{"compound": "tetragonal CrY2MgB", "space_group": "P4/mmm", "method": "DFT-HSE06", "bulk modulus [GPa]": 64}
{"compound": "monoclinic Ni3CoV2", "space_group": "C2", "method": "DFT-PBEsol", "formation energy [eV/atom]": -0.22}
{"compound": "tetragonal ordered CuS0.5Te0.5", "space_group": "P4mm", "system": "2D sheet, 1-layer slab", "method": "r²SCAN+D3(BJ)", "cleavage energy [J/m2]": 0.63}
{"compound": "triclinic WNbS4", "space_group": "P1", "system": "neutral tungsten on the niobium site, 36-atom supercell", "method": "HSE06+D3(BJ)", "density of states within about 0.4 eV of the Fermi level [states/eV per atom]": 0.261}